Calculated properties

1. Zn2SSe in P3m1, -0.5% biaxial strain in the (0001) plane: MACE-MPA-0 (machine-learned potential) volume 21.8 Å³/atom
2. GaBP2 in P3m1, no. 156, +2.4% isotropic strain within the (0001) plane: DFT (LDA) volume 16.1 Å³/atom